Simulation summary

Crystal  Case  Method  Remark  Nuclear quadrupole coupling constant C_Q of ⁶⁷Zn [MHz]
amorphous InGaZnO4 of low density (5.24 g/cm³)  Zn atom (bonded to 4 O; 3.68 Å from the defect) at an O vacancy (charge 0; the missing O was bonded to 1 In, 2 Ga and 1 Zn; nearest metals Zn at 1.7 Å, Ga at 1.8 Å, Ga at 1.9 Å, In at 2.5 Å and Zn at 3.7 Å)  LAK on r2SCAN geometries  such values missed their lab check; a learned potential made the glass  -25.4
amorphous In-Ga-Zn-O (In:Ga:Zn = 1:1:2)  Zn atom (bonded to 4 O; 3.78 Å from the defect) at interstitial H (charge -1; as H on metal; nearest metals Zn at 1.7 Å, Zn at 1.8 Å, Ga at 2.2 Å, Zn at 2.9 Å and Zn at 3.1 Å)  HSE06 on r2SCAN geometries  such values missed their lab check; a learned potential made the glass; usually not the lowest form at this charge; includes a lasting rearrangement of the glass  -21.0